Task: estimate the DD-PBE0 on HSE06 geometries result for C on O's site next to interstitial H in monoclinic HfO2 (P21/c) (charge 0, spin 1/2, on the O site with 3 Hf at a mean 2.08 Å, about C1 symmetry, nucleus: O with 4 Hf at 2.12 to 2.25 Å, 2.62 Å from the atom with the most spin) (remark: this charge is never the stable one).
Answer: Fermi contact hyperfine coupling a$_{iso}$ of ¹⁷O -7.31 MHz, anisotropic part b of the ¹⁷O hyperfine interaction (A∥ = a$_{iso}$ + 2b) -3.78 MHz, electric quadrupole interaction constant eQV_zz/h of O-17 -0.68 MHz and Voronoi atomic spin population ρ 0.022 electrons